First-principles data

Within MACE-MPA-0+D3(BJ) (machine-learned potential), trigonal Mo2S3Se in No. 164 ((0001) biaxial strain, ε = +2%) is found to have a strain energy E_s of 14.06 meV atom⁻¹ and a ⟨σ_∥⟩ (tension positive) of 5.829 GPa.
Within DFT-r2SCAN, monoclinic GeSi5N8 in No. 6 (+2% strain applied along the [010] axis) (remark: doubtful: two programs disagree under PBEsol) is found to have a strain energy E_s of 6.803 meV atom⁻¹.
Within MACE-MPA-0 (machine-learned potential), BiVN2F2 in Cmmm (+6.75% shear strain between [001] and [100]) is found to have a strain energy E_s of 13.68 meV atom⁻¹ and a shear stress of 4.543 GPa.
Within MACE-MPA-0 (machine-learned potential), In4Sb3Bi in Pmm2 (+3% shear strain between [010] and [001]) is found to have a strain energy E_s of 2.339 meV atom⁻¹ and a shear stress of 0.677 GPa.
cubic In4P3N in No. 215 ((001) biaxial strain, ε = -0.8%) was studied in GFN1-xTB (tight binding), where its strain energy E_s equals 0.773 meV atom⁻¹ and its ⟨σ_∥⟩ (tension positive) equals -0.649 GPa.
Within DFT (LDA), orthorhombic potassium niobate (-2% strain applied along the [100] axis) is found to have a strain energy E_s of 5.834 meV atom⁻¹ and a uniaxial normal stress (compression negative) of -7.261 GPa.
tetragonal Pb5STe4 in No. 139 (+3.38% shear deformation between [001] and [100]) was studied in GFN1-xTB (tight binding), where its strain energy E_s equals 1.334 meV atom⁻¹ and its shear stress equals 0.433 GPa.
cubic Ba3SrTe4 in No. 221 (-1% strain applied along the [110] axis) was studied in MACE-MPA-0 (machine-learned potential), where its strain energy E_s equals 0.541 meV atom⁻¹ and its uniaxial normal stress (compression negative) equals -0.403 GPa.